| Compound | Case | Method | Remark | Result |
|---|---|---|---|---|
| shorted metal/ferroelectric/metal capacitor with a tetragonal PbTiO₃ (001) film (space group P4mm) between a SrO-ended SrRuO₃(001) bottom contact and a Pt(001) top contact | 17 cation planes thick, ending in TiO2, cubic perovskite SrRuO3 and fcc Pt strained to fit the film, abrupt single-domain model, polarized away from the top interface, planes counted from the interface that the polarization points away from | r²SCAN+rVV10 | not checked against measurements | average cation Bader charge in cation layer 13 2.30 e; average cation Bader charge in cation layer 14 1.43 e; average cation Bader charge in cation layer 15 2.29 e; average cation Bader charge in cation layer 16 1.43 e; average cation Bader charge in cation layer 17 2.27 e |
| α-cristobalite SiO₂(101) surface with 4.9 single silanol groups/nm² | reaction O-Si(NMe2)3* + NH3 → O-Si(NH2)(NMe2)2* + HNMe2 (co-reactant's ligand exchange; following O-H* + Si(NMe2)4 → O-Si(NMe2)3* + HNMe2; the grafted Si is bonded to one O of the surface), 1.63 nm² cell | transition-state theory on rev-vdW-DF2//r²SCAN+rVV10 | r2SCAN+rVV10 missed its lab check on barriers; a higher saddle may lie on the way | log10(r/s⁻¹) per free site from the gas at 1 Torr and 100 °C -11.3; log10(r/s⁻¹) per free site from the gas at 1 Torr and 200 °C -8.8; log10(r/s⁻¹) per free site from the gas at 1 Torr and 300 °C -7.2; log10(r/s⁻¹) per free site from the gas at 1 Torr and 400 °C -6.0; base-10 logarithm of the forward reaction rate constant (s⁻¹) from the adsorbed complex at 100 °C -9.3; base-10 logarithm of the forward reaction rate constant (s⁻¹) from the adsorbed complex at 200 °C -5.2 |
| wurtzite AlN | substitutional Ag on the Al site, charge +1, spin 3/2, about C3v symmetry, nucleus: N with 3 Al at 1.88 to 1.90 Å and 1 Ag at 2.12 Å, 2.12 Å from the atom with the most spin, mean of 3 alike | DD-PBE0 on HSE06 geometries | - | isotropic part of the nitrogen-14 hyperfine tensor 5.53 MHz; axial part b of the ¹⁴N hyperfine interaction (A∥ = a_iso + 2b) 7.63 MHz; ¹⁴N NQCC 4.36 MHz; spin-up minus spin-down electron count in the atom's Voronoi cell 0.521 electrons |
| vacant arsenic site near the boundary between the HfO₂ overlayer and gallium-terminated GaAs(001) | 1.8 Å into the GaAs from interface 1, the upper cation-terminated (001) face of GaAs against HfO2, at a site bonded to 4 Ga | TASK | one site in one model; one charge is only metastable; the same calculation in HSE06 missed its lab check | +3/+1 trap level above the GaAs valence band edge -0.19 eV; +2/+1 trap level above the GaAs valence band edge -0.46 eV |
| amorphous In-Ga-Zn oxide (In:Ga:Zn = 1:4:1) | O atom (bonded to 1 In and 2 Ga; 2.63 Å from the defect) at an O vacancy (charge 0; the missing O was bonded to 1 In and 3 Ga; nearest metals Ga at 1.5 Å, Ga at 2.0 Å, Ga at 2.4 Å, In at 2.5 Å and Ga at 3.2 Å) | LAK on r²SCAN geometries | such values missed their lab check; a learned potential made the glass | ¹⁷O quadrupole coupling constant (C_Q) 5.10 MHz |
| gas-phase dissociative ionization e⁻ + GeF(hmds) → Ge(hmds) + F⁺ + 2 e⁻ | hmds: bis(trimethylsilyl)amido | ωB97M-V//ωB97X-D3(BJ) | not checked against measurements | 0 K thermochemical threshold energy 23.01 eV |
| the gas-phase ligand exchange SiH3N(CH3)2 + SnCl4 → SiH2ClN(CH3)2 + SnHCl3 | - | ωB97X-D3(BJ) | - | molar activation entropy from infinitely separated reactants along the singlet reaction path at 1 bar and 298 K -168.5 J/(mol K); ΔZPE‡ (singlet, relative to separated reactants) 5.5 kJ/mol |
| amorphous Ga-Zn oxide (Ga:Zn = 5:1) | O atom (bonded to 2 Ga; 1.32 Å from the defect) at an O vacancy with two H 2.7 and 4.2 Å away (charge +2; as one H on metal and a hydroxyl; the missing O was bonded to 3 Ga; the metals nearest to the vacant site are Ga at 2.0 Å, Ga at 2.1 Å, Ga at 2.4 Å, Ga at 2.8 Å and Ga at 3.4 Å) | DFT (r2SCAN) | not checked against measurements; a learned potential made the glass; without the cell's charged background, about 0.2 eV higher per unit of positive charge; with the core hole its sign may differ | O 1s XPS binding energy shift (initial-state approximation) referenced to the mean of all O sites in the defect-free film 0.10 eV; initial-state ΔBE(O 1s) vs. the same atom without the defect 0.69 eV |
| cleavage of the Ge–Ge bond in GeH₂(GeH₃)-GeH₃ (Ge cluster model) by HF in aqueous solution | 2 further explicit waters, etchant at 1 mol/L, direct path with no adduct | PBE0-D3(BJ)/SMD//B3LYP-D4 | this method missed its lab check | relative Gibbs energy of the pre-reactive complex (25 °C, separated reactants as zero) 23.8 kJ/mol; Gibbs energy at 25 °C of the activated complex (forming Ge···F, breaking Ge···Ge, transfer of 3 H) minus that of the isolated reactants 171.3 kJ/mol; product-complex free energy at 25 °C, referenced to the free reactants 47.8 kJ/mol |
| a 4-layer stack of GaS in AbbA BaaB AccA CaaC stacking | sites lettered from the bottom, anions in capitals | optB86b-vdW | not checked against measurements | ΔV (electrostatic potential averaged over atomic sites, layer 2 − layer 1, counted from the bottom) 7.1 mV; ΔV (electrostatic potential averaged over atomic sites, layer 3 − layer 2, counted from the bottom) -15.8 mV; ΔV (electrostatic potential averaged over atomic sites, layer 4 − layer 3, counted from the bottom) -7.3 mV |
| GaN(10-10) surface with one NH₂ bonded to each topmost Ga atom and one H to each topmost N atom | reaction N-GaMe2* + N2H4 → N-GaMe(NHNH2)* + CH4 (co-reactant's ligand exchange; following N-H* + GaMe3 → N-GaMe2* + CH4; the grafted Ga is bonded to one N and one NH2 of the surface), 0.99 nm² cell | HSE06-D3(BJ)//r²SCAN+rVV10 | not checked against measurements | adsorption energy prior to reaction (negative values indicate binding) -0.63 eV; reaction energy from separated reactants to separated products -0.73 eV; reaction energy ΔEr before product desorption, referenced to the separated reactants -0.93 eV; desorption energy of the gaseous byproduct 0.20 eV |
| rupture by the aqueous HF₂⁻ anion of the silicon-silicon bond in the Si(OSiH₃)(SiH₃)₂-SiH₃ cluster used to model silicon covered by its native oxide | 3 further explicit waters, etchant at 1 mol/L, associative path | r²SCAN-D4/SMD//B3LYP-D4 | this method missed its lab check; the change with temperature is unreliable | log10 of the Eyring rate constant per bond (s⁻¹) at 80 °C and 1 M etchant -0.4 |
| initially bare bixbyite In2O3(111), after adsorbing 5.1 HBr per nm² | reaction HBr(g) → HBr(surface, split or whole), 1.78 nm² cell | RPBE//r²SCAN+rVV10 | not checked against measurements; a rebuilt layer, which a real surface needn't reach | mean ΔE_rxn from 3.4 nm⁻² up to this coverage -1.05 eV |
| low-density non-crystalline InGaZnO₄ (mass density 5.53 g/cm³) | O atom (bonded to 2 Ga and 1 Zn; 3.50 Å from the defect) at an O vacancy holding two H (charge 0; as two H on metals; the missing O was bonded to 3 In and 1 Ga; nearest metals Ga at 1.9 Å, In at 2.3 Å, In at 2.4 Å, In at 2.8 Å and Zn at 3.3 Å) | DFT (r2SCAN) | not checked against measurements; a learned potential made the glass; includes a lasting rearrangement of the glass; with the core hole its sign may differ | O 1s XPS binding energy shift (initial-state approximation) referenced to the mean of all O sites in the defect-free film 0.20 eV; initial-state ΔBE(O 1s) vs. the same atom without the defect -0.07 eV |
| In-Ga-Zn oxide (amorphous, 4:1:1 metal atomic ratio) | Ga atom (neighbours O at 1.86, 1.88 and 1.94 Å; H at 1.55 Å; nearest metal In at 3.01 Å; 1.55 Å from the defect) at an O vacancy holding one H (charge -1; as H on metal; the missing O was bonded to 1 In and 2 Ga; nearest metals Ga at 1.6 Å, In at 1.7 Å, Ga at 2.1 Å, In at 3.5 Å and In at 3.6 Å) | HSE06 ΔSCF on r²SCAN geometries | not checked against measurements; a learned potential made the glass; it may ionize in a larger cell; metals trap two of the electrons, and in HSE06 such forms are almost never as stable as charge +1; without the cell's charged background, about 0.2 eV higher per unit of positive charge | gallium 2p core-level binding energy minus its mean value in the film without defects -0.10 eV |
| thermal ALD of Cu on Cu(111) from Cu(hfac)2, then CH3CH2OH | doses: 10 Pa for 2 s then 100 Pa for 10 s, with 5 s purges, hfac: hexafluoroacetylacetonate | a mean-field microkinetic model on optB88-vdW//rev-vdW-DF2 (worse than guessing on published processes) | this model missed its lab check; the precursor already loosens a ligand as it lands; the model has no sink for the precursor's carbon, so any that stays limits growth | T_low of the atomic layer deposition window, scanned from 50 to 400 °C 50 °C |
| Al₂O₃ on GaAs(001) with Ga termination | O atom (bonded to 2 Al at 1.82 to 1.91 Å and 1 Ga at 1.95 Å; 3.6 Å from the defect's centre; 1.2 Å into the amorphous Al2O3 from the interface) at a Ga dangling bond (backed by two As and one O) with added Cl (charge 0; 0.2 Å into the GaAs from the interface) in a stack | r²SCAN ΔSCF on HSE06 geometries | atoms' shifts narrowly missed their lab check; one small model of the interface | EB − ⟨EB⟩ for O 1s (average taken inside the amorphous Al₂O₃ without the defect) -0.71 eV |
| SiH3Cl adsorbed on Si-terminated MnP-type RhSi(011) (axes b < a < c) precovered with 4.4 CH2CHCH2 per nm² | 1.58 nm² cell | rev-vdW-DF2 | an adsorbed state may be short-lived | net charge of the adsorbed species by Bader analysis -0.01 e; Δφ on adsorption 0.03 eV; ω_max of the adsorbate (harmonic) 2210 1/cm |
| sphalerite SeZn | substitutional P on the Se site, net spin 1 μB at charge 0 and 0 μB at charge -1 | HISS | such values missed their lab check | vertical emission energy for recombination of a conduction band electron with the defect in charge state 0 1.69 eV; optical ionization energy (vertical) for hole detrapping from charge 0 1.17 eV |
| the gas-phase dissociative electron attachment e⁻ + SbMe2(NiPr2) → SbMe(NiPr2)⁻ + CH3 | - | ωB97M-V//ωB97X-D3(BJ) | not checked against measurements | 0 K thermochemical threshold energy 1.47 eV |
| the reaction cyclo[C(CH2O)CHCHCHCH]* → cyclo[C(CHO)CHCHCHCH]* + H* on Rh(100) | - | r²SCAN+rVV10//rev-vdW-DF2 | not checked against measurements | reaction energy with each species adsorbed separately -0.27 eV |
| clean Si(100)-p(2×2) surface with asymmetric dimers | Cl atom (bonded to Si of the surface) of reacted MoO2Cl2 (split into ClMoO2 (on Si) and Cl (on Si)), coverage 0.85 per nm² | r²SCAN ΔSCF on r²SCAN+rVV10 geometries | not checked against measurements; other products may be lower | Cl 2p3/2 binding energy minus that of Cl bonded to Mo in gaseous MoO₂Cl₂ -2.43 eV; initial-state contribution to the chlorine 2p3/2 chemical shift from chlorine bonded to molybdenum in MoO₂Cl₂ vapour -0.70 eV; Cl 2p3/2 core-level shift minus its initial-state part, relative to Cl bonded to Mo in gas-phase MoO₂Cl₂ -1.73 eV |
| clean MgO(100) | etch step *Mg + *OH + HCl(g) → *Mg-Cl + H2O(g) (HCl turning OH into H2O; once the site has reacted with 1 HCl), 1.41 nm² cell | r²SCAN+rVV10 | not checked against measurements; includes a rearrangement after desorption; the product is barely a minimum | desorption energy E_des of the volatile product 0.30 eV |
| hydroxylated α-Al₂O₃(0001) (15.3 bridging OH/nm²) | intact adsorbed Ta(NMe2)5, coverage 0.73 per nm² | r²SCAN on r²SCAN+rVV10 geometries | - | adsorbate-induced vacuum level shift relative to the adsorbate-free surface -0.09 eV |